Simulation summary

Crystal, Symmetry, Case, Theory, Remark, Result
bare Si0.5Ge0.5(100) in the p(2×2) buckled-dimer reconstruction, -, "B atom (in BF2; bonded to 2 F, and to Ge of the surface) of reacted BF3 (split into BF2 (on Ge) and F (on Si)), at a coverage of 0.82/nm²", r2SCAN ΔSCF on r2SCAN+rVV10 geometries, "its lab check passed, but had no case like this; one random arrangement of the alloy; other products may be lower; less sure, as electrons probably drifted into a level that the hole pulls down", "core-level B 1s binding energy (from the vacuum level of the adsorbate-free surface, calibrated to one measured line) 197.52 eV"
hydroxylated α-Al2O3(0001) surface with 15.3 bridging OH groups per nm², -, "surface O atom (bonded to H and 2 Al, and to Fe of the adsorbate; donating 2 H bonds to O; 0.1 Å above the adsorbate-free surface's top heavy atom) beside the adsorbed product of the step Fe(CO)5 → Fe(CO)4* + CO, at a coverage of 0.73/nm²", r2SCAN+rVV10, the product may have lower forms, bond length O-H 0.98 Å; shortest bond length O-Al 1.87 Å; longest bond length O-Al 2.06 Å; bond length O-Fe (to the adsorbate) 2.14 Å; shortest hydrogen-bond length from H to its acceptor (donated to O) 2.07 Å
"beryllium and tin co-doped GaN, hexagonal BN-like polymorph with planarity enforced, 4.17% and 4.17% of cation sites respectively", -, "fully relaxed, single Ga44Be2Sn2N48 SQS", r2SCAN+rVV10, -, effective coordination number of N 3.4; mean bond length of N 1.921 Å
Si(111) surface with all other sites capped by H, -, "band of the antisymmetric Si-H stretch of SiH3 bonded to Si (one mode per cell) at the reacting site after the step Si2H6(g) → Si2H5* + H* (at two neighbouring top atoms (bare Si and bare Si)), cell area 1.2 nm²", r2SCAN+rVV10, the product may have lower forms, mean length of the stretching bonds 1.484 Å; Cartesian force constant between the bond's two atoms (along the bond) 16.8 eV/Å²
"NH2 on H-terminated Ge(111), all top-layer Ge dangling bonds capped by H", -, 0.80 intact molecules per nm², HSE06-D3//r2SCAN+rVV10, "not checked against measurements; at best metastable, as a reacted form is lower in r2SCAN+rVV10; a bond of the surface opens", adsorption energy (negative if bound) -0.77 eV
Ta(110) (clean surface), -, "surface Ta atom (bonded to 10 Ta, and to 2 Cl and W of the adsorbate; 0.1 Å above the adsorbate-free surface's top heavy atom) beside the adsorbed product of the step WCl4* → WCl3* + Cl* (earlier: WCl5 dissociates at its bond to Cl), at a coverage of 0.81/nm²", r2SCAN+rVV10, the product may have lower forms, shortest bond length Ta-Ta 2.85 Å; longest bond length Ta-Ta 3.37 Å; shortest bond length Ta-Cl (to the adsorbate) 2.61 Å; longest bond length Ta-Cl (to the adsorbate) 2.64 Å; bond length Ta-W (to the adsorbate) 3.08 Å
ferroelectric orthorhombic HfO2, -, "Ta_Hf-Sc_Hf pair, global-minimum configuration found for each charge state", r²SCAN, the supercell may bias an open shell's anisotropy; not checked against measurements, "slope of the formation energy with tensile biaxial strain in the (001) plane (charge -1, Fermi level at the valence band top) 23 meV/%; slope of the formation energy with tensile strain under uniaxial stress along [100] (charge -1, Fermi level at the valence band top) 39 meV/%"
amorphous InGaZnO4, -, "reaction In-O + H2 → In-H + H-O of one molecule with one In-O bond, at one 2.09 Å bond picked for a low transition state, with the attacked In bonded to 5 O, and the leaving O to 1 Zn and 2 In at angles of 93° and 132° to the bond", PBE0-D3(BJ) on r2SCAN+rVV10 geometries, not checked against measurements; a learned potential made the glass; other bonds change too; the search is unsure in glasses with a metal; includes a lasting rearrangement of the glass, energy of the molecule beside the bond before it reacts (relative to the free gas and the empty glass) 0.32 eV
"thermal ALD of TaN on N-terminated ε-TaN(10-11) from Ta(N(CH3)2)5, then (CH3)2NNH2", -, "doses: 10 Pa for 2 s then 100 Pa for 10 s, with 5 s purges", a mean-field microkinetic model on RPBE//rev-vdW-DF2 (worse than guessing on published processes), "this model missed its lab check; the model lacks some of a nitride's states, so a lack of growth may be false; the model has no sink for the precursor's carbon, so any that stays limits growth; no growth of TaN, with solid C favoured; that may be false, as this functional puts deposition too far uphill", net N growth per cycle (100 °C) 0.00 atoms/nm²; net Ta growth per cycle (100 °C) 0.00 atoms/nm²; net N growth per cycle (200 °C) 0.00 atoms/nm²; net Ta growth per cycle (200 °C) 0.00 atoms/nm²; net N growth per cycle (300 °C) 0.00 atoms/nm²; net Ta growth per cycle (300 °C) 0.00 atoms/nm²
amorphous oxide of In and Zn in the atomic ratio 5:1, -, "O atom (neighbours In at 2.11 Å (which has 5 O), In at 2.14 Å (5 O), In at 2.20 Å (5 O); 3.22 Å from the defect) at an O vacancy (charge +2; the missing O was bonded to 3 In; nearest metals In at 2.3 Å, In at 2.5 Å, In at 3.0 Å, In at 3.6 Å and In at 3.7 Å), broadening of 1 eV, energy axis shifted so the ZnO peak matches experiment", r2SCAN with a full core hole, such values missed their lab check; a learned potential made the glass; includes a lasting rearrangement of the glass, peak energy of the O K-edge absorption (5th of 5 peaks) 538.6 eV
"Sr/Nb co-substituted Pca2₁ HfO2 (Sr on 6.25% of cation sites, Nb on 12.5% of cation sites)", -, "fully relaxed, single Hf26Nb4Sr2O64 SQS", GGA-PBEsol, not checked against measurements, calculated band gap (counting any defect levels) 3.03 eV
the reaction N2H4* → NH2NH* + H* on Rh(211) precovered with 1.7 (MeCp) per nm², -, 1.78 nm² cell, rev-vdW-DF2, this method missed its lab check on clean surfaces' barriers; the layer has a lower arrangement that the search missed, activation barrier from the adsorbed reactant 0.67 eV; reverse activation barrier from the separately adsorbed products 1.11 eV
reaction Ni(EtCp)2* → Ni(EtCp)* + (EtCp)* on Ni/Si-terminated NiSi(111) precovered with 3.9 I per nm², -, surface cell area 1.54 nm², harmonic transition-state theory on r2SCAN+rVV10//rev-vdW-DF2, "the same calculation in rev-vdW-DF2 missed its lab check on clean surfaces' barriers; the barrier may be too high, as the path starts above the reactants' lowest state; may be too fast, as any rise to the separated fragments isn't counted", log10 of the forward rate constant in s⁻¹ (200 °C) -0.4; log10 of the forward rate constant in s⁻¹ (300 °C) 1.8; log10 of the forward rate constant in s⁻¹ (400 °C) 3.4
4H-SiC, -, "Sc_Si-O_C pair, 4H polytype, C(h) and Si(k) sites, q = 0, S = 1/2, ~C1", HSE06, -, net spin on all the C atoms 0.20 electrons; net spin on all the O atoms 0.10 electrons; net spin on all the Sc atoms 0.10 electrons; net spin on all the Si atoms 0.60 electrons
H_i in a-Ga-Sn-Zn-O (Ga:Sn:Zn = 1:2:4), -, -, HSE06, a learned potential made the glass; not checked against measurements; leaves out levels buried in the valence band, "standard deviation over sites of the filled Kohn-Sham defect level (charge -1, as a hydroxyl beside two trapped electrons) 0.24 eV"
amorphous InGaZnO_x (In/Ga/Zn molar ratio 4/1/1), -, "O atom (of a hydroxyl; neighbours In at 2.16 Å (which has 6 O), In at 2.32 Å (6 O), In at 2.48 Å (6 O); H at 0.983 Å; 0.98 Å from the defect) at interstitial H (charge -1; as a hydroxyl; nearest metals In at 2.5 Å, In at 2.5 Å, Zn at 2.5 Å, In at 2.8 Å and In at 3.0 Å)", r²SCAN, "such values missed their lab check; a learned potential made the glass; metals trap two of the electrons, and in HSE06 such forms are almost never as stable as charge +1; includes a lasting rearrangement of the glass", quadrupole coupling C_Q of ¹⁷O -5.51 MHz; field-gradient asymmetry η 0.58
CoSi2, "Fm-3m, no. 225", "Cu randomly substituted for Co, defect-to-lattice-site ratio 12.1:100, corresponding to 36% of the cobalt positions", GGA-PBEsol, -, density of states at the Fermi level 0.25 states/(eV atom)
interfacial Ge dangling bond (Si₂Ge back-bonds) at SiO2 on unstrained Si0.5Ge0.5(001), -, "1.4 Å into the Si0.5Ge0.5 from interface 1, total charge 0, reaction: Ge-Cl + H2O → Ge-OH + HCl", r²SCAN, "one path at one site in one model; an end point may not be fully relaxed; more than one step, with one saddle converged; only H's modes are counted; not checked against measurements", zero-point correction to the forward barrier (with hydrogen) -0.123 eV; zero-point correction to the forward barrier (with deuterium) -0.087 eV; zero-point correction to the reverse barrier (with hydrogen) -0.013 eV; zero-point correction to the reverse barrier (with deuterium) -0.009 eV; zero-point correction to the reaction energy (with hydrogen) -0.109 eV; zero-point correction to the reaction energy (with deuterium) -0.077 eV
wurtzite GaN, "P63mc, no. 186", "N_i-B_Ga pair, charge -1, Cs symmetry, local vibrational mode: the 8th highest of 10, in a phonon gap", r²SCAN, -, share of the mode's kinetic energy (on the defect's B) 0.55; share of the mode's kinetic energy (on an N 1.70 Å from the defect's B) 0.12; share of the mode's kinetic energy (on an N 1.69 Å from the defect's B) 0.11; share of the mode's kinetic energy (on a nearby N) 0.02; angle of the motion from the c axis (for the defect's B) 86 degrees
hydrogen interstitial (H_i) in amorphous In-Si oxide with In:Si = 14:1, -, -, HSE06 (relaxed in HSE06), "a learned potential made the glass; the activation energy is too high, to judge by measurements on In-Ga-Zn oxides", standard deviation over samples of the long-range migration barrier from the deepest site (charge +1) 0.12 eV
HfS2 monolayer on a polar single-layer CuGaP2Se6 substrate, -, "HfS2 on the polar layer's Cu-free face, √3×√3 on 1×1 cells twisted by 30°, polar layer strained to fit with its dipole pointing away from the interface", rev-vdW-DF2 with spin-orbit coupling, not checked against measurements, valence band offset (HfS2's edge minus the polar layer's) -0.696 eV; valence band edge of HfS2 relative to the vacuum below the polar layer -6.049 eV; conduction band offset (HfS2's edge minus the polar layer's) -0.391 eV; conduction band edge of HfS2 relative to the vacuum below the polar layer -4.941 eV
fluorinated m-ZrO2(-111) with 18.0 F/nm², -, "top Zr atom (originally bonded to 6 F; already out on the surface, 6.4 Å from its lattice site) carrying 2 CH3CN, rebuilt surface, 1.33 nm² simulation cell", r2SCAN+rVV10, "a state may be metastable; includes a rearrangement of the surface; the surface has many rebuilt forms, and lower ones may exist; the surface is metastable, as it has a lower form", Bader charge of the Zr atom 2.84 e; total Bader charge of the ligands 0.21 e; outward displacement of the Zr atom -0.57 Å; length of the Zr atom's shortest bond to the surface 2.07 Å; number of the Zr atom's remaining bonds to the surface 4
subsurface sulfur occupying an interstitial position in W(100), -, "most stable subsurface site at depths of 2.15 to 4.3 Å, 1.2 S per nm²", rev-vdW-DF2, this method missed its lab check on pure metals; a host atom moved far off its site, "absorption energy (S taken from gaseous H2S minus H2, negative if exothermic) 2.65 eV; energy relative to S on the surface 5.84 eV"
amorphous oxide of Ga and Zn in the atomic ratio 5:1, -, "O atom (bonded to 3 Ga at 1.85 to 1.89 Å), pristine, quenched model 3", r2SCAN with semicore states, such values missed their lab check; a learned potential made the glass, quadrupole coupling C_Q of ¹⁷O 6.50 MHz